Relaxed structures from a DFT study of Si on Ga's site at the P core of the Lomer edge dislocation in GaP (F-43m)

They can include metastable forms and reference structures, such as a clean host or a free molecule. Learned potentials proposed many of the starting structures, and made any amorphous part.

The defect in the dipole's cell (Ga279P280Si, charge -1), relaxed in r2SCAN:
560
Lattice="19.1433 -19.3605 -1.9294 19.1434 19.3605 1.9258 0 0 15.4207" pbc="T T T"
Ga 19.154 -17.298 -0.002
P 17.348 -15.864 -0.002
P 21.174 -15.921 -0.002
Ga 19.651 -11.771 -0.002
Ga 23.49 -11.808 -0.002
Ga 15.901 -11.67 -0.001
Ga 12.133 -11.514 -0.001
P 25.49 -10.464 -0.002
P 21.59 -10.39 -0.002
P 10.19 -10.266 -0.001
P 14.066 -10.266 -0.001
P 17.815 -10.336 -0.002
Ga 8.296 -6.411 -0.001
Ga 12.119 -6.416 -0.001
Ga 15.876 -6.307 -0.001
Ga 19.602 -6.217 -0.002
Ga 23.461 -6.208 -0.002
Ga 27.388 -6.136 -0.003
Ga 31.319 -6.137 -0.001
P 10.209 -5.158 -0.001
P 6.46 -5.02 -0.001
P 13.956 -5.025 -0.001
P 17.665 -4.838 -0.001
P 21.481 -4.827 -0.001
P 25.368 -4.777 -0.002
P 33.34 -4.771 -0.003
P 29.359 -4.675 -0.004
Ga 9.003 -1.185 -0.001
Ga 11.426 -1.186 -0.001
Ga 5.324 -0.788 0
Ga 15.11 -0.786 0
Ga 1.464 -0.711 0.001
Ga 18.982 -0.692 0.006
Ga 35.861 -0.667 -0.002
Ga 22.864 -0.643 0.017
Ga 26.799 -0.622 -0.049
Ga 31.908 -0.58 -0.004
P 24.714 0.794 0.078
P 18.781 -18.646 1.925
Ga 21.389 -14.553 1.925
Ga 17.573 -14.506 1.925
P 23.401 -13.205 1.925
P 19.535 -13.139 1.926
P 15.824 -12.994 1.927
Ga 10.199 -8.972 1.925
Ga 14.064 -8.97 1.925
Ga 17.824 -8.994 1.926
Ga 21.6 -8.998 1.925
Ga 25.487 -9.031 1.925
P 8.271 -7.702 1.927
P 12.135 -7.71 1.926
P 15.945 -7.626 1.926
P 19.692 -7.589 1.926
P 23.535 -7.617 1.925
P 27.42 -7.575 1.925
Ga 10.211 -3.878 1.927
Ga 6.58 -3.711 1.927
Ga 13.844 -3.714 1.926
Ga 17.48 -3.476 1.926
Ga 21.304 -3.447 1.926
Ga 25.249 -3.371 1.925
Ga 33.468 -3.372 1.925
Ga 29.335 -3.236 1.925
P 8.456 -2.424 1.927
P 11.969 -2.427 1.927
P 4.919 -2.126 1.927
P 15.506 -2.129 1.926
P 19.301 -2.059 1.926
P 23.161 -2.032 1.926
P 35.551 -2.032 1.924
P 27.175 -1.932 1.925
P 31.541 -1.932 1.925
Ga 7.859 1.833 1.927
Ga 12.569 1.832 1.927
Ga 3.879 2.014 1.927
Ga 16.552 2.027 1.926
Si 24.002 2.034 1.926
Ga 20.44 2.119 1.926
Ga 34.502 2.126 1.924
Ga 27.615 2.474 1.926
Ga 30.969 2.579 1.924
P 10.209 2.981 1.927
P 5.985 3.328 1.927
P 14.433 3.333 1.927
P 18.389 3.464 1.927
P 25.616 3.633 1.925
P 22.161 3.659 1.925
P 32.915 3.78 1.924
P 29.256 4.067 1.925
Ga 8.267 7.41 1.927
Ga 12.144 7.411 1.927
Ga 16.06 7.558 1.926
Ga 19.883 7.611 1.926
Ga 23.641 7.695 1.925
Ga 27.394 7.837 1.925
P 10.206 8.873 1.927
P 14.062 8.901 1.926
P 17.95 8.99 1.926
P 21.73 9.033 1.926
P 25.475 9.103 1.925
Ga 19.962 13.144 1.926
Ga 23.686 13.055 1.925
Ga 16.1 13.157 1.926
P 18.085 14.537 1.926
P 21.899 14.524 1.926
Ga 12.13 -11.518 3.847
P 10.186 -10.273 3.846
Ga 18.983 -0.692 3.846
Ga 22.866 -0.643 3.834
P 16.915 0.672 3.849
P 20.812 0.734 3.838
P 24.716 0.793 3.773
P 34.036 0.788 3.85
Ga 25.597 5.042 3.83
Ga 29.319 5.339 3.837
P 27.372 6.528 3.834
P 31.253 6.556 3.846
Ga 19.163 -17.3 3.853
P 17.359 -15.867 3.853
P 21.179 -15.921 3.853
Ga 19.652 -11.771 3.853
Ga 23.49 -11.808 3.853
Ga 15.902 -11.669 3.854
P 25.49 -10.464 3.853
P 21.591 -10.39 3.853
P 14.064 -10.268 3.85
P 17.816 -10.335 3.854
Ga 8.296 -6.412 3.854
Ga 12.119 -6.417 3.853
Ga 15.876 -6.307 3.853
Ga 19.602 -6.217 3.853
Ga 23.461 -6.209 3.852
Ga 27.388 -6.136 3.853
Ga 31.319 -6.137 3.852
P 10.209 -5.159 3.854
P 6.461 -5.02 3.854
P 13.956 -5.025 3.853
P 17.665 -4.838 3.852
P 21.481 -4.827 3.852
P 25.368 -4.778 3.852
P 33.34 -4.771 3.853
P 29.359 -4.675 3.855
Ga 9.003 -1.185 3.854
Ga 11.426 -1.186 3.854
Ga 5.325 -0.787 3.855
Ga 15.11 -0.787 3.852
Ga 1.464 -0.711 3.854
Ga 35.861 -0.666 3.85
Ga 26.8 -0.623 3.9
Ga 31.908 -0.579 3.853
P 7.427 0.515 3.854
P 13.001 0.514 3.854
P 3.517 0.667 3.855
P 28.238 1.25 3.876
P 30.468 1.292 3.85
Ga 10.206 4.447 3.854
Ga 6.147 4.712 3.854
Ga 14.262 4.715 3.854
Ga 18.151 4.821 3.856
Ga 21.911 4.929 3.867
Ga 33.028 5.094 3.852
P 8.245 5.964 3.854
P 12.164 5.965 3.855
P 16.143 6.166 3.856
P 19.967 6.275 3.876
P 23.704 6.383 3.861
Ga 10.208 10.318 3.855
Ga 14.071 10.33 3.855
Ga 17.95 10.375 3.856
Ga 21.73 10.37 3.855
Ga 25.487 10.395 3.852
P 23.609 11.74 3.853
P 12.143 11.784 3.855
P 16.019 11.755 3.855
P 19.864 11.777 3.854
Ga 18.267 15.912 3.854
Ga 22.092 15.881 3.854
P 20.271 17.298 3.853
Ga 24.177 2.106 5.736
P 18.783 -18.646 5.781
Ga 21.392 -14.554 5.78
Ga 17.578 -14.507 5.78
P 23.403 -13.206 5.78
P 19.539 -13.139 5.781
P 15.831 -12.994 5.782
Ga 10.198 -8.977 5.775
Ga 14.063 -8.972 5.778
Ga 17.824 -8.994 5.781
Ga 21.6 -8.998 5.78
Ga 25.486 -9.032 5.781
P 8.273 -7.702 5.782
P 12.133 -7.713 5.778
P 15.944 -7.627 5.78
P 19.692 -7.589 5.781
P 23.534 -7.617 5.78
P 27.42 -7.576 5.781
Ga 10.213 -3.879 5.781
Ga 6.581 -3.711 5.782
Ga 13.845 -3.715 5.781
Ga 17.485 -3.474 5.777
Ga 21.318 -3.437 5.773
Ga 25.251 -3.385 5.788
Ga 33.469 -3.37 5.78
Ga 29.357 -3.264 5.804
P 8.457 -2.425 5.781
P 11.97 -2.427 5.782
P 4.92 -2.125 5.782
P 15.507 -2.129 5.78
P 19.308 -2.055 5.773
P 23.185 -2.023 5.768
P 27.203 -1.974 5.806
P 35.552 -2.031 5.779
P 31.543 -1.934 5.781
Ga 7.861 1.832 5.782
Ga 12.566 1.83 5.781
Ga 3.882 2.013 5.782
Ga 16.543 2.014 5.779
Ga 20.406 2.063 5.773
Ga 34.519 2.118 5.778
Ga 27.698 2.555 5.774
Ga 30.994 2.57 5.777
P 10.209 2.98 5.781
P 5.987 3.328 5.782
P 14.432 3.329 5.78
P 18.383 3.446 5.778
P 22.194 3.512 5.761
P 25.755 3.76 5.779
P 32.936 3.771 5.78
P 29.341 4.113 5.778
Ga 8.267 7.41 5.782
Ga 12.145 7.411 5.782
Ga 16.061 7.559 5.785
Ga 19.875 7.622 5.799
Ga 23.644 7.701 5.785
Ga 27.389 7.824 5.763
P 10.206 8.873 5.782
P 14.063 8.901 5.784
P 17.945 8.998 5.791
P 21.73 9.035 5.785
P 25.478 9.104 5.781
Ga 19.962 13.145 5.782
Ga 23.687 13.055 5.781
Ga 16.101 13.157 5.783
P 18.086 14.537 5.782
P 21.9 14.524 5.781
Ga 19.164 -17.301 7.709
P 17.36 -15.866 7.708
P 21.18 -15.921 7.708
Ga 19.653 -11.771 7.708
Ga 23.491 -11.809 7.708
Ga 15.905 -11.669 7.709
Ga 12.14 -11.51 7.709
P 25.491 -10.467 7.707
P 21.592 -10.39 7.708
P 10.2 -10.26 7.71
P 14.072 -10.262 7.709
P 17.818 -10.334 7.71
Ga 8.299 -6.412 7.71
Ga 12.117 -6.422 7.709
Ga 15.876 -6.308 7.707
Ga 19.604 -6.214 7.706
Ga 23.459 -6.212 7.709
Ga 27.388 -6.146 7.714
Ga 31.328 -6.15 7.719
P 10.211 -5.158 7.709
P 6.463 -5.02 7.709
P 13.954 -5.029 7.708
P 17.664 -4.837 7.706
P 21.483 -4.821 7.703
P 25.368 -4.787 7.712
P 33.34 -4.77 7.708
P 29.368 -4.698 7.725
Ga 9.002 -1.187 7.709
Ga 11.424 -1.188 7.709
Ga 5.325 -0.788 7.71
Ga 15.102 -0.79 7.708
Ga 1.466 -0.711 7.71
Ga 18.964 -0.71 7.705
Ga 22.849 -0.675 7.702
Ga 35.864 -0.669 7.706
Ga 26.791 -0.593 7.7
Ga 31.911 -0.581 7.706
P 7.428 0.515 7.71
P 12.997 0.514 7.709
P 3.518 0.667 7.71
P 16.906 0.667 7.707
P 20.787 0.717 7.705
P 24.665 0.785 7.688
P 34.039 0.786 7.707
P 28.227 1.286 7.707
P 30.466 1.291 7.706
Ga 10.21 4.446 7.709
Ga 6.149 4.711 7.71
Ga 14.27 4.712 7.708
Ga 18.168 4.808 7.707
Ga 21.974 4.853 7.701
Ga 25.65 5.082 7.707
Ga 33.036 5.092 7.707
Ga 29.342 5.358 7.706
P 8.247 5.963 7.709
P 12.17 5.963 7.708
P 16.157 6.157 7.708
P 20.014 6.23 7.707
P 23.72 6.369 7.707
P 27.408 6.563 7.706
P 31.274 6.568 7.707
Ga 10.209 10.318 7.71
Ga 14.072 10.331 7.711
Ga 17.95 10.377 7.717
Ga 21.732 10.372 7.711
Ga 25.491 10.395 7.709
P 23.612 11.74 7.709
P 12.142 11.787 7.711
P 16.019 11.756 7.713
P 19.865 11.778 7.711
Ga 18.269 15.914 7.708
Ga 22.093 15.882 7.708
P 20.272 17.299 7.708
P 18.784 -18.646 9.636
Ga 21.392 -14.554 9.636
Ga 17.578 -14.507 9.637
P 23.403 -13.206 9.636
P 19.539 -13.139 9.636
P 15.831 -12.994 9.637
Ga 10.198 -8.976 9.644
Ga 14.065 -8.97 9.64
Ga 17.826 -8.991 9.636
Ga 21.599 -8.999 9.636
Ga 25.485 -9.036 9.635
P 8.274 -7.701 9.637
P 12.134 -7.712 9.64
P 15.945 -7.624 9.638
P 19.695 -7.584 9.636
P 23.533 -7.621 9.635
P 27.421 -7.586 9.635
Ga 10.211 -3.879 9.637
Ga 6.58 -3.712 9.637
Ga 13.842 -3.717 9.636
Ga 17.476 -3.48 9.636
Ga 21.3 -3.451 9.636
Ga 25.234 -3.382 9.636
Ga 33.471 -3.375 9.635
Ga 29.351 -3.247 9.636
P 8.456 -2.425 9.637
P 11.968 -2.428 9.637
P 4.92 -2.126 9.638
P 15.503 -2.13 9.636
P 19.296 -2.062 9.636
P 23.158 -2.034 9.636
P 35.552 -2.031 9.635
P 27.158 -1.936 9.636
P 31.544 -1.932 9.636
Ga 7.861 1.832 9.637
Ga 12.566 1.83 9.637
Ga 3.883 2.013 9.638
Ga 16.541 2.013 9.636
Ga 20.4 2.059 9.636
Ga 24.166 2.105 9.636
Ga 34.521 2.119 9.635
Ga 27.692 2.562 9.636
Ga 30.995 2.569 9.635
P 10.21 2.98 9.637
P 5.988 3.328 9.637
P 14.433 3.329 9.637
P 18.382 3.443 9.636
P 22.194 3.503 9.636
P 25.749 3.761 9.636
P 32.937 3.771 9.635
P 29.342 4.113 9.635
Ga 8.269 7.408 9.636
Ga 12.15 7.407 9.636
Ga 16.07 7.552 9.635
Ga 19.902 7.591 9.636
Ga 23.648 7.691 9.636
Ga 27.405 7.846 9.636
P 10.21 8.87 9.636
P 14.071 8.894 9.634
P 17.965 8.977 9.636
P 21.737 9.029 9.636
P 25.479 9.101 9.636
Ga 19.964 13.148 9.636
Ga 23.689 13.056 9.636
Ga 16.1 13.162 9.637
P 18.086 14.539 9.636
P 21.902 14.526 9.636
P 29.368 -4.699 11.546
Ga 19.163 -17.301 11.564
P 17.359 -15.867 11.564
P 21.179 -15.921 11.563
Ga 19.652 -11.771 11.564
Ga 23.489 -11.809 11.564
Ga 15.902 -11.668 11.564
Ga 12.13 -11.518 11.572
P 25.49 -10.466 11.564
P 21.59 -10.39 11.564
P 10.186 -10.273 11.573
P 14.064 -10.267 11.567
P 17.816 -10.334 11.563
Ga 8.296 -6.412 11.566
Ga 12.12 -6.416 11.566
Ga 15.877 -6.306 11.566
Ga 19.604 -6.214 11.566
Ga 23.459 -6.213 11.562
Ga 31.329 -6.151 11.552
Ga 27.388 -6.146 11.556
P 10.21 -5.158 11.565
P 6.461 -5.02 11.565
P 13.957 -5.025 11.566
P 17.666 -4.836 11.567
P 21.483 -4.821 11.569
P 25.368 -4.787 11.559
P 33.343 -4.774 11.562
Ga 9.002 -1.186 11.565
Ga 11.424 -1.188 11.565
Ga 5.325 -0.788 11.565
Ga 15.102 -0.79 11.565
Ga 1.466 -0.712 11.566
Ga 18.964 -0.71 11.567
Ga 22.849 -0.675 11.57
Ga 35.864 -0.669 11.563
Ga 26.791 -0.593 11.571
Ga 31.911 -0.581 11.565
P 7.428 0.515 11.565
P 12.997 0.514 11.565
P 3.518 0.667 11.566
P 16.906 0.667 11.565
P 20.787 0.717 11.567
P 24.665 0.785 11.584
P 34.039 0.786 11.562
P 28.228 1.286 11.564
P 30.467 1.291 11.564
Ga 10.21 4.446 11.565
Ga 6.149 4.711 11.565
Ga 14.269 4.712 11.565
Ga 18.167 4.809 11.565
Ga 21.974 4.853 11.571
Ga 25.649 5.082 11.564
Ga 33.036 5.092 11.563
Ga 29.342 5.358 11.564
P 8.247 5.963 11.565
P 12.17 5.963 11.565
P 16.156 6.158 11.564
P 20.014 6.23 11.565
P 23.72 6.369 11.564
P 27.408 6.563 11.565
P 31.274 6.568 11.564
Ga 10.212 10.311 11.564
Ga 14.08 10.319 11.563
Ga 17.951 10.377 11.556
Ga 21.733 10.372 11.561
Ga 25.491 10.395 11.563
P 23.613 11.741 11.562
P 12.154 11.767 11.564
P 16.02 11.755 11.559
P 19.866 11.778 11.561
Ga 18.269 15.913 11.564
Ga 22.093 15.882 11.564
P 20.272 17.299 11.564
P 18.781 -18.646 13.492
Ga 21.389 -14.554 13.491
Ga 17.573 -14.506 13.492
P 23.4 -13.206 13.491
P 19.535 -13.139 13.491
P 15.825 -12.993 13.49
Ga 10.199 -8.972 13.494
Ga 14.064 -8.97 13.493
Ga 17.824 -8.994 13.492
Ga 21.6 -8.998 13.491
Ga 25.485 -9.032 13.49
P 8.271 -7.702 13.493
P 12.134 -7.709 13.493
P 15.945 -7.626 13.492
P 19.692 -7.589 13.491
P 23.533 -7.617 13.491
P 27.419 -7.577 13.49
Ga 10.212 -3.878 13.493
Ga 6.58 -3.711 13.493
Ga 13.846 -3.713 13.493
Ga 17.485 -3.473 13.495
Ga 21.318 -3.437 13.499
Ga 25.251 -3.385 13.483
Ga 33.471 -3.372 13.489
Ga 29.357 -3.264 13.466
P 8.456 -2.425 13.493
P 11.97 -2.427 13.493
P 4.92 -2.126 13.493
P 15.508 -2.128 13.493
P 19.308 -2.054 13.499
P 23.185 -2.023 13.504
P 27.203 -1.973 13.466
P 35.553 -2.032 13.49
P 31.544 -1.935 13.488
Ga 7.86 1.832 13.493
Ga 12.566 1.83 13.492
Ga 3.882 2.013 13.493
Ga 16.543 2.014 13.494
Ga 20.406 2.063 13.498
Ga 24.177 2.106 13.536
Ga 34.519 2.118 13.491
Ga 27.698 2.556 13.497
Ga 30.994 2.57 13.493
P 10.209 2.981 13.493
P 5.987 3.328 13.493
P 14.432 3.33 13.493
P 18.382 3.446 13.495
P 22.194 3.512 13.511
P 25.755 3.76 13.493
P 32.936 3.771 13.49
P 29.341 4.113 13.492
Ga 8.267 7.408 13.493
Ga 12.146 7.409 13.492
Ga 16.063 7.556 13.491
Ga 19.875 7.622 13.473
Ga 23.645 7.701 13.486
Ga 27.389 7.825 13.508
P 10.207 8.87 13.493
P 14.066 8.896 13.493
P 17.945 8.998 13.482
P 21.731 9.035 13.487
P 25.478 9.104 13.49
Ga 19.963 13.144 13.49
Ga 23.687 13.055 13.491
Ga 16.104 13.155 13.49
P 18.087 14.537 13.491
P 21.901 14.524 13.491
P 7.427 0.515 15.42
P 13.001 0.515 15.42
P 3.517 0.667 15.421
P 16.915 0.672 15.423
P 20.81 0.735 15.434
P 34.036 0.787 15.419
P 28.237 1.251 15.396
P 30.467 1.291 15.419
Ga 10.207 4.447 15.42
Ga 6.147 4.712 15.42
Ga 14.263 4.715 15.42
Ga 18.152 4.82 15.418
Ga 21.911 4.929 15.405
Ga 25.598 5.042 15.442
Ga 33.028 5.095 15.417
Ga 29.32 5.339 15.434
P 8.245 5.963 15.421
P 12.165 5.964 15.42
P 16.145 6.163 15.419
P 19.968 6.276 15.396
P 23.705 6.383 15.411
P 27.372 6.528 15.437
P 31.254 6.556 15.424
Ga 10.208 10.318 15.419
Ga 14.071 10.331 15.419
Ga 17.951 10.374 15.417
Ga 21.73 10.37 15.417
Ga 25.487 10.395 15.419
P 23.609 11.74 15.418
P 12.142 11.786 15.419
P 16.02 11.754 15.419
P 19.864 11.777 15.418
Ga 18.269 15.912 15.419
Ga 22.093 15.881 15.419
P 20.272 17.299 15.419
